compound, theory, remark, "std. dev. over samples of the long-range hopping barrier from the deepest site, charge +2 [eV]"
O-vacancy defect in a-In-Ga-Zn-O of metal composition In:Ga:Zn = 3:2:1 (atomic), HSE06, a learned potential made the glass; not checked against measurements, 0.21